Simulation summary

CdSe2TeZn2 in #9
functional: r²SCAN with spin-orbit coupling
r2SCAN+SOC band gap: 1.26 eV